compound & case & theory & remark & quadrupole coupling C_Q of ¹¹⁵In [MHz] & field-gradient asymmetry η \\
\hline
low-density amorphous structure of InGaZnO4 at 5.53 grams per cubic centimetre & In atom (with a share of the trapped electrons; neighbours O at 2.12, 2.21, 2.24 and 2.42 Å; nearest metal In at 2.77 Å; 4.03 Å from the defect) at interstitial H (charge -1; as a hydroxyl; nearest metals Zn at 2.4 Å, Zn at 2.4 Å, Ga at 2.5 Å, In at 2.9 Å and Ga at 2.9 Å) & r²SCAN & such values missed their lab check, which had only other elements; a learned potential made the glass; metals trap two of the electrons, and in HSE06 such forms are almost never as stable as charge +1; includes a lasting rearrangement of the glass & -340 & 0.15 \\